- cubic C1 Ti1 (Fm3̄m), Ru interstitial defect: r2SCAN Bader charge of Ru -0.43 e, magnetic moment of Ru 0.0 μB, relaxation volume 20.9 Å³, shortest Ru-C distance 2.20 Å, shortest Ru-Ti distance 2.20 Å